DFT results

PtCo4 in I4/m, (121) surface plane by r²SCAN -> work function 5.01 eV
SnCoRh2 in I4/mmm, (100) surface plane by r²SCAN -> work function 4.57 eV
Zr5Pb3 in P63/mcm, (11-20) surface by r²SCAN -> work function 4.38 eV
Ru2Si in Pnma, (210) surface by r²SCAN -> work function 4.87 eV
Co2Re in Fd-3m, (311) surface plane by r²SCAN -> work function 4.75 eV
tetragonal triiron boride in I-4, (100) surface plane by r²SCAN -> work function 4.26 eV
Ga6Cr2Hf3 in Pmmn, (011) surface plane by r²SCAN -> work function 4.34 eV
Nb2B3 in Cmcm, (131) surface plane by r²SCAN -> work function 4.29 eV
Nb5N6 in P63/mcm, (11-22) surface plane by r²SCAN -> work function 4.03 eV
NbAs2 (niobium diarsenide) in C2/m, (20-1) surface plane by r²SCAN -> work function 4.99 eV
CuPN2 in I-42d, (102) surface by r²SCAN+rVV10 -> work function 5.54 eV
Cu3Ta in P4/mmm, (110) surface plane by r²SCAN -> work function 4.47 eV
CoMnPrSi2 in I-4m2, (001) surface plane by r²SCAN -> work function 2.04 eV
Bi2AuNa2 in C2/m, (100) surface plane by r²SCAN -> work function 3.51 eV
A15 SnMo3 in Pm-3n, (310) surface plane by r²SCAN -> work function 4.29 eV
epsilon1-copper germanide in Pmmn, (001) surface plane by r²SCAN -> work function 4.63 eV; vs measured: Cu3Ge (ε1, orthorhombic, Pmmn): work function = 4.47 eV (film, epitaxial on c-plane sapphire, average, calibrated against HOPG, KPFM)